At the SevenNet-0 (machine-learned potential) level, PbRuTeO6 (space group P312, no. 149) (biaxially strained by +2% in the (0001) plane) shows a volume of 14.9 Å³ per atom.